Calculated properties

Q: What does hybrid DFT (HSE06) give for trigonal Mg<sub>5</sub>CaP<sub>4</sub> (space group P-3m1, trigonal)?
A: The calculated minimum direct band gap is 2.789 eV.

Q: What does DFT-PBEsol give for tetragonal Ga<sub>3</sub>AgP<sub>2</sub>Se<sub>2</sub> (space group P-4m2, tetragonal)?
A: The calculated minimum direct band gap is 0.486 eV.

Q: What does DFT (r2SCAN) give for orthorhombic ZrCd<sub>2</sub>O<sub>4</sub> (space group Imma, orthorhombic) (at the lattice parameters of Mg<sub>2</sub>ZrO<sub>4</sub>)?
A: The calculated minimum direct band gap is 2.940 eV.

Task: estimate the hybrid DFT (HSE06) result for trigonal NaCsPH (space group P3m1, trigonal).
Answer: calculated minimum direct band gap 1.976 eV